First-principles data

| Crystal | Case | Method | Remark | Impurity segregation energy at the most favourable site with respect to a substitutional lattice site in bulk RuAl (negative = exothermic) [eV] |
|---|---|---|---|---|
| Al replacing Ru at the Σ9 (221) symmetric tilt boundary about [1-10] in CsCl-type RuAl | boundary-plane supercell of 0.80 nm² containing one antisite atom | GGA-PBEsol | not checked against measurements | -0.91 |